Calculated properties

crystal & space group & method & remark & HSE06 hole injection barrier from InP [eV] \\
\hline
Gd$_2$MoO$_6$(42$\bar{1}$) slab & C2/c, No. 15 & band alignment (HSE06, as a correction to r²SCAN) & about 1.6 eV more on a face of like energy & 1.48 \\